pristine iridium (111) substrate, surface Ir atom (bonded to 9 Ir, and to C of the adsorbate; 0.1 Å above the adsorbate-free surface's top heavy atom) beside intact adsorbed Ru(EtCp)2, coverage 0.98 per nm²; r2SCAN ΔSCF on r2SCAN+rVV10 geometries (remark: its lab check passed, but had no case like this; partly dissociated, with a bond stretched by over 18%; at best metastable, as a reacted form is lower); core-level Ir 4f7/2 binding energy (from the Fermi level, calibrated to one measured line): 60.67 eV; core-level Ir 4f7/2 binding-energy shift (relative to the substrate's own line): -0.14 eV; initial-state part of the Ir 4f7/2 shift (relative to the substrate's own line): -0.31 eV; final-state (screening) part of the Ir 4f7/2 shift (relative to the substrate's own line): 0.17 eV